Computed values

formula; system; theory; remark; result
polar orthorhombic (Pca21) Hf0.75Zr0.25O2 with Sr on 6.25% of the cation sites and compensating vacancies on 3.12% of the O sites; stress-free, one quasi-random Hf23Zr7Sr2O62 cell, single domain, axis 1 the long one and 3 along the polarization as counted from fluorite; r²SCAN+rVV10; -; "clamped-ion contribution to the piezoelectric constant e33 0.53 C/m²; relaxed-ion minus clamped-ion piezoelectric constant e33 -1.99 C/m²; elastic constant C33 without internal-strain relaxation 419 GPa"
wurtzite-structure GaN with 16.7% of its cation sites occupied by Gd; (0001) film, +1% epitaxial strain, one Ga₄₀Gd₈N₄₈ SQS supercell, single-domain state; r²SCAN+rVV10; -; "clamped-ion contribution to the piezoelectric constant e33 -0.84 C/m²; relaxed-ion minus clamped-ion piezoelectric constant e33 2.25 C/m²; elastic constant C33 without internal-strain relaxation 378 GPa"
polar o-ZrO₂ with 6.25% of the cations replaced by K and 4.69% of the O sites left vacant as compensation; at zero stress, single quasirandom Zr₃₀K₂O₆₁ supercell without domain walls, tensor axes: 1 long axis, 3 along P (P = 0 in fluorite); r²SCAN+rVV10; a more distorted form of the stress-free polar phase is lower; "clamped-ion contribution to the piezoelectric constant e33 0.52 C/m²; relaxed-ion minus clamped-ion piezoelectric constant e33 -1.80 C/m²; elastic constant C33 without internal-strain relaxation 383 GPa"
polar o-Hf₀.₅Zr₀.₅O₂ with 6.25% of the cations replaced by Ce; biaxially strained (0%) (001) film, one Hf₁₅Zr₁₅Ce₂O₆₄ special quasi-random supercell, monodomain state, direction 1 the long axis and direction 3 the polar axis, with P measured from fluorite; r²SCAN+rVV10; -; "clamped-ion contribution to the piezoelectric constant e33 0.64 C/m²; relaxed-ion minus clamped-ion piezoelectric constant e33 -2.24 C/m²; elastic constant C33 without internal-strain relaxation 430 GPa"
wurtzite-structure AlN with 33.3% of its cation sites occupied by Sc; (0001) film, +3% epitaxial strain, one Al₃₂Sc₁₆N₄₈ SQS supercell, single-domain state; r²SCAN+rVV10; functionals disagree widely; "clamped-ion contribution to the piezoelectric constant e33 -0.25 C/m²; relaxed-ion minus clamped-ion piezoelectric constant e33 3.98 C/m²"
wurtzite-structure GaN with 4.17% of its cation sites occupied by B; (0001) film, -3% epitaxial strain, one Ga₄₆B₂N₄₈ SQS supercell, single-domain state; r²SCAN+rVV10; -; "clamped-ion contribution to the piezoelectric constant e33 -0.96 C/m²; relaxed-ion minus clamped-ion piezoelectric constant e33 1.35 C/m²; elastic constant C33 without internal-strain relaxation 537 GPa"
polar o-HfO₂ with 3.12% of the cations replaced by C; at zero stress, single quasirandom Hf₃₁CO₆₄ supercell without domain walls, tensor axes: 1 long axis, 3 along P (P = 0 in fluorite); r²SCAN+rVV10; -; "clamped-ion contribution to the piezoelectric constant e33 0.59 C/m²; relaxed-ion minus clamped-ion piezoelectric constant e33 -1.66 C/m²; elastic constant C33 without internal-strain relaxation 463 GPa"
wurtzite-structure Al₀.₆₇Sc₀.₃₃N with 8.33% of its cation sites occupied by Y; (0001) film, -2% epitaxial strain, one Al₂₈Sc₁₆Y₄N₄₈ SQS supercell, single-domain state; r²SCAN+rVV10; -; "clamped-ion contribution to the piezoelectric constant e33 -0.63 C/m²; relaxed-ion minus clamped-ion piezoelectric constant e33 2.63 C/m²; elastic constant C33 without internal-strain relaxation 370 GPa"
polar o-ZrO₂ with 12.5% of the cations replaced by Cr and 3.12% of the O sites left vacant as compensation; at zero stress, single quasirandom Zr₂₈Cr₄O₆₂ supercell without domain walls, tensor axes: 1 long axis, 3 along P (P = 0 in fluorite); r²SCAN+rVV10; -; "clamped-ion contribution to the piezoelectric constant e33 0.49 C/m²; relaxed-ion minus clamped-ion piezoelectric constant e33 -1.61 C/m²; elastic constant C33 without internal-strain relaxation 423 GPa"
wurtzite-structure AlN with 16.7% of its cation sites occupied by In; (0001) film, -3% epitaxial strain, one Al₄₀In₈N₄₈ SQS supercell, single-domain state; r²SCAN+rVV10; -; "clamped-ion contribution to the piezoelectric constant e33 -0.66 C/m²; relaxed-ion minus clamped-ion piezoelectric constant e33 1.57 C/m²; elastic constant C33 without internal-strain relaxation 512 GPa"
ZnO in the wurtzite structure; stress-free, single domain; r²SCAN+rVV10; -; "clamped-ion contribution to the piezoelectric constant e33 -0.69 C/m²; relaxed-ion minus clamped-ion piezoelectric constant e33 2.01 C/m²; elastic constant C33 without internal-strain relaxation 313 GPa"
wurtzite AlN with Zn on 16.7% of the cation sites and Hf on 16.7% of the cation sites; (0001) film at -3% biaxial strain, one quasi-random Al32Zn8Hf8N48 cell, single domain; r²SCAN+rVV10; -; "clamped-ion contribution to the piezoelectric constant e33 -0.77 C/m²; relaxed-ion minus clamped-ion piezoelectric constant e33 2.17 C/m²; elastic constant C33 without internal-strain relaxation 469 GPa"
orthorhombic Pca2_1 HfO₂ with Gd and Ti on 6.25% and 3.12% of the cation sites and compensating V_O on 1.56% of the O sites; at zero stress, single quasirandom Hf₂₉Gd₂TiO₆₃ supercell without domain walls, tensor axes: 1 long axis, 3 along P (P = 0 in fluorite); r²SCAN+rVV10; -; "clamped-ion contribution to the piezoelectric constant e33 0.57 C/m²; relaxed-ion minus clamped-ion piezoelectric constant e33 -1.75 C/m²; elastic constant C33 without internal-strain relaxation 445 GPa"
wurtzite-structure AlN with 25% of its cation sites occupied by Sc; (0001) film, 0% epitaxial strain, one Al₃₆Sc₁₂N₄₈ SQS supercell, single-domain state; r²SCAN+rVV10; -; "clamped-ion contribution to the piezoelectric constant e33 -0.50 C/m²; relaxed-ion minus clamped-ion piezoelectric constant e33 2.75 C/m²; elastic constant C33 without internal-strain relaxation 389 GPa"
cation-deficient wurtzite Zn₀.₆₇Mg₀.₃₃O with 2.08% of cation sites vacant to compensate Zr on 2.08% of cation sites; zero pressure, one Zn₃₀Mg₁₆ZrO₄₈ SQS, single-domain state; r²SCAN+rVV10; -; "clamped-ion contribution to the piezoelectric constant e33 -0.41 C/m²; relaxed-ion minus clamped-ion piezoelectric constant e33 2.36 C/m²; elastic constant C33 without internal-strain relaxation 281 GPa"
wurtzite-structure GaN with 8.33% of its cation sites occupied by Lu; (0001) film, +3% epitaxial strain, one Ga₄₄Lu₄N₄₈ SQS supercell, single-domain state; r²SCAN+rVV10; -; "clamped-ion contribution to the piezoelectric constant e33 -0.73 C/m²; relaxed-ion minus clamped-ion piezoelectric constant e33 2.28 C/m²; elastic constant C33 without internal-strain relaxation 392 GPa"
polar orthorhombic Hf₀.₅Zr₀.₅O₂ (space group Pca2_1) with 3.12% of the cations replaced by Gd and 3.12% by Ta; at zero stress, single quasirandom Hf₁₅Zr₁₅GdTaO₆₄ supercell without domain walls, tensor axes: 1 long axis, 3 along P (P = 0 in fluorite); r²SCAN+rVV10; -; "clamped-ion contribution to the piezoelectric constant e33 0.64 C/m²; relaxed-ion minus clamped-ion piezoelectric constant e33 -2.23 C/m²; elastic constant C33 without internal-strain relaxation 436 GPa"
Hf₀.₅Zr₀.₅O₂ in space group Pca2₁ (No. 29); biaxially strained (+2%) (011) film, one Hf₁₆Zr₁₆O₆₄ special quasi-random supercell, monodomain state, direction 1 the long axis and direction 3 the polar axis, with P measured from fluorite; r²SCAN+rVV10; -; "clamped-ion contribution to the piezoelectric constant e33 0.62 C/m²; relaxed-ion minus clamped-ion piezoelectric constant e33 -2.37 C/m²; elastic constant C33 without internal-strain relaxation 418 GPa"
polar orthorhombic ZrO₂ (space group Pca2_1) with 12.5% of the cations replaced by In and 12.5% by Ta; at zero stress, single quasirandom Zr₂₄In₄Ta₄O₆₄ supercell without domain walls, tensor axes: 1 long axis, 3 along P (P = 0 in fluorite); r²SCAN+rVV10; -; "clamped-ion contribution to the piezoelectric constant e33 0.63 C/m²; relaxed-ion minus clamped-ion piezoelectric constant e33 -2.47 C/m²; elastic constant C33 without internal-strain relaxation 424 GPa"
wurtzite-structure GaN with 33.3% of its cation sites occupied by Lu; (0001) film, +1% epitaxial strain, one Ga₃₂Lu₁₆N₄₈ SQS supercell, single-domain state; r²SCAN+rVV10; -; "clamped-ion contribution to the piezoelectric constant e33 -0.73 C/m²; relaxed-ion minus clamped-ion piezoelectric constant e33 2.78 C/m²; elastic constant C33 without internal-strain relaxation 345 GPa"
polar o-ZrO₂ with 3.12% of the cations replaced by Ba and 1.56% of the O sites left vacant as compensation; biaxially strained (+3%) (001) film, one Zr₃₁BaO₆₃ special quasi-random supercell, monodomain state, direction 1 the long axis and direction 3 the polar axis, with P measured from fluorite; r²SCAN+rVV10; -; "clamped-ion contribution to the piezoelectric constant e33 0.53 C/m²; relaxed-ion minus clamped-ion piezoelectric constant e33 -3.08 C/m²; elastic constant C33 without internal-strain relaxation 383 GPa"
wurtzite-structure AlN with 45.8% of its cation sites occupied by Sc; zero pressure, one Al₂₆Sc₂₂N₄₈ SQS, single-domain state; r²SCAN+rVV10; functionals disagree widely; "clamped-ion contribution to the piezoelectric constant e33 -0.45 C/m²; relaxed-ion minus clamped-ion piezoelectric constant e33 3.80 C/m²"
wurtzite AlN with Mg on 25% of the cation sites and Hf on 25% of the cation sites; stress-free, one quasi-random Al24Mg12Hf12N48 cell, single domain; r²SCAN+rVV10; -; "clamped-ion contribution to the piezoelectric constant e33 -0.39 C/m²; relaxed-ion minus clamped-ion piezoelectric constant e33 3.66 C/m²; elastic constant C33 without internal-strain relaxation 362 GPa"
polar o-Hf₀.₅Zr₀.₅O₂ with 6.25% of the cations replaced by Mg and 3.12% of the O sites left vacant as compensation; at zero stress, single quasirandom Hf₁₅Zr₁₅Mg₂O₆₂ supercell without domain walls, tensor axes: 1 long axis, 3 along P (P = 0 in fluorite); r²SCAN+rVV10; -; "clamped-ion contribution to the piezoelectric constant e33 0.54 C/m²; relaxed-ion minus clamped-ion piezoelectric constant e33 -1.33 C/m²; elastic constant C33 without internal-strain relaxation 439 GPa"
wurtzite Al0.75Sc0.25N with Hf on 6.25% of the cation sites and compensating vacancies on 2.08% of the cation sites; (0001) film at -1% biaxial strain, one quasi-random Al32Sc12Hf3N48 cell, single domain; r²SCAN+rVV10; -; "clamped-ion contribution to the piezoelectric constant e33 -0.48 C/m²; relaxed-ion minus clamped-ion piezoelectric constant e33 3.01 C/m²; elastic constant C33 without internal-strain relaxation 392 GPa"
orthorhombic Pca2_1 HfO₂ with La and Gd on 3.12% and 3.12% of the cation sites and compensating V_O on 1.56% of the O sites; at zero stress, single quasirandom Hf₃₀LaGdO₆₃ supercell without domain walls, tensor axes: 1 long axis, 3 along P (P = 0 in fluorite); r²SCAN+rVV10; -; "clamped-ion contribution to the piezoelectric constant e33 0.58 C/m²; relaxed-ion minus clamped-ion piezoelectric constant e33 -2.09 C/m²; elastic constant C33 without internal-strain relaxation 436 GPa"
polar o-HfO₂ with 3.12% of the cations replaced by Mg and 1.56% of the O sites left vacant as compensation; biaxially strained (-1%) (111) film, one Hf₃₁MgO₆₃ special quasi-random supercell, monodomain state, direction 1 the long axis and direction 3 the polar axis, with P measured from fluorite; r²SCAN+rVV10; -; "clamped-ion contribution to the piezoelectric constant e33 0.58 C/m²; relaxed-ion minus clamped-ion piezoelectric constant e33 -1.99 C/m²; elastic constant C33 without internal-strain relaxation 458 GPa"
polar o-HfO₂ with 18.8% of the cations replaced by Lu and 4.69% of the O sites left vacant as compensation; at zero stress, single quasirandom Hf₂₆Lu₆O₆₁ supercell without domain walls, tensor axes: 1 long axis, 3 along P (P = 0 in fluorite); r²SCAN+rVV10; "the polar phase is strongly distorted; a more distorted form of the stress-free polar phase is lower"; "clamped-ion contribution to the piezoelectric constant e33 0.37 C/m²; relaxed-ion minus clamped-ion piezoelectric constant e33 -0.05 C/m²; elastic constant C33 without internal-strain relaxation 446 GPa"
polar orthorhombic (Pca21) Hf0.5Zr0.5O2 with Mg on 3.12% of the cation sites and compensating vacancies on 1.56% of the O sites; (111) film at 0% biaxial strain, one quasi-random Zr16Hf15MgO63 cell, single domain, axis 1 the long one and 3 along the polarization as counted from fluorite; r²SCAN+rVV10; -; "clamped-ion contribution to the piezoelectric constant e33 0.60 C/m²; relaxed-ion minus clamped-ion piezoelectric constant e33 -1.96 C/m²; elastic constant C33 without internal-strain relaxation 432 GPa"
polar o-Hf₀.₅Zr₀.₅O₂ with 3.12% of the cations replaced by Be and 1.56% of the O sites left vacant as compensation; biaxially strained (-2%) (001) film, one Zr₁₆Hf₁₅BeO₆₃ special quasi-random supercell, monodomain state, direction 1 the long axis and direction 3 the polar axis, with P measured from fluorite; r²SCAN+rVV10; functionals disagree widely; "clamped-ion contribution to the piezoelectric constant e33 0.63 C/m²; relaxed-ion minus clamped-ion piezoelectric constant e33 -1.57 C/m²"
polar o-HfO₂ with 6.25% of the cations replaced by Y and 1.56% of the O sites left vacant as compensation; biaxially strained (0%) (111) film, one Hf₃₀Y₂O₆₃ special quasi-random supercell, monodomain state, direction 1 the long axis and direction 3 the polar axis, with P measured from fluorite; r²SCAN+rVV10; -; "clamped-ion contribution to the piezoelectric constant e33 0.58 C/m²; relaxed-ion minus clamped-ion piezoelectric constant e33 -1.86 C/m²; elastic constant C33 without internal-strain relaxation 443 GPa"
Zn-Sn co-doped wurtzite AlN with 12.5% Zn and 12.5% Sn on the cation sites; zero pressure, one Al₃₆Zn₆Sn₆N₄₈ SQS, single-domain state; r²SCAN+rVV10; -; "clamped-ion contribution to the piezoelectric constant e33 -0.52 C/m²; relaxed-ion minus clamped-ion piezoelectric constant e33 1.98 C/m²; elastic constant C33 without internal-strain relaxation 446 GPa"